gas-phase dissociation MoO(Me-amd)2 → MoO(Me-amd) + Me-amd, Me-amd: N,N'-dimethylacetamidinato; ωB97M-V//ωB97X-D3(BJ) (remark: not checked against measurements); bond dissociation energy at 0 K 4.69 eV
gas-phase dissociation Zr(OMe)3(SMe) → Zr(OMe)3 + SMe; ωB97M-V//ωB97X-D3(BJ) (remark: not checked against measurements); bond dissociation energy at 0 K 3.63 eV
unimolecular gas-phase decomposition of ZnCl(OSiH3) to ZnCl + SiH3O; r²SCAN-D4//ωB97X-D3(BJ) (remark: not checked against measurements); bond dissociation energy at 0 K 4.18 eV
gas-phase dissociation SnCl3(OtBu) → SnCl3 + OtBu; ωB97M-V//ωB97X-D3(BJ) (remark: not checked against measurements); bond dissociation energy at 0 K 3.19 eV
gas-phase dissociation MoCl2(PMe3) → MoCl2 + PMe3; r²SCAN-D4//ωB97X-D3(BJ) (remark: not checked against measurements); bond dissociation energy at 0 K 1.80 eV
dissociation of IrBr(CO)2 into Ir(CO)2 and Br in the gas phase; PBE0-D3(BJ)//ωB97X-D3(BJ) (remark: not checked against measurements; includes a large, rough spin-orbit shift); bond dissociation energy at 0 K 3.49 eV
gas-phase dissociation nPrOH → C2H5 + CH2OH, parent molecule: 1-propanol; CCSD(T)//ωB97X-D3(BJ) (remark: not checked against measurements); bond dissociation energy at 0 K 3.63 eV
gas-phase dissociation MgCl(SMe) → Mg(SMe) + Cl; B2GP-PLYP-D3(BJ)//ωB97X-D3(BJ) (remark: not checked against measurements); bond dissociation energy at 0 K 4.69 eV
gas-phase dissociation GaMeCl2 → GaMeCl + Cl; CCSD(T)//ωB97X-D3(BJ) (remark: not checked against measurements); bond dissociation energy at 0 K 4.41 eV
the gas-phase dissociation ScFCl2 → ScFCl + Cl; PBE0-D3(BJ)//ωB97X-D3(BJ) (remark: not checked against measurements); bond dissociation energy at 0 K 5.16 eV
dissociation of SiCl3 into SiCl2 and Cl in the gas phase; B2GP-PLYP-D3(BJ)//ωB97X-D3(BJ) (remark: not checked against measurements); bond dissociation energy at 0 K 2.84 eV
the gas-phase dissociation MoO(Me-amd)2 → Mo(Me-amd)2 + O, Me-amd: N,N'-dimethylacetamidinato; r²SCAN-D4//ωB97X-D3(BJ) (remark: not checked against measurements); bond dissociation energy at 0 K 7.07 eV